Simulation summary

Task: estimate the r2SCAN ΔSCF on r2SCAN+rVV10 geometries result for a surface Ir atom (bonded to 9 Ir, and to Si of the adsorbate; 1.2 Å below the adsorbate-free surface's top heavy atom) beside reacted Si2Cl6 (split into Cl2Si (on Ir and O), Cl3OSi (with O from the slab, on Ir) and Cl (on Ir)) on p(2×2)-O/Ir(111) (0.25 ML, fcc hollow) (adsorbed at an areal density of 0.98/nm²) (remark: its lab check passed, but had no case like this; other products may be lower).
Answer: core-level Ir 4f7/2 binding energy (from the Fermi level, calibrated to one measured line) 60.62 eV, core-level Ir 4f7/2 binding-energy shift (relative to the substrate's own line) -0.19 eV, initial-state part of the Ir 4f7/2 shift (relative to the substrate's own line) -0.42 eV and final-state (screening) part of the Ir 4f7/2 shift (relative to the substrate's own line) 0.23 eV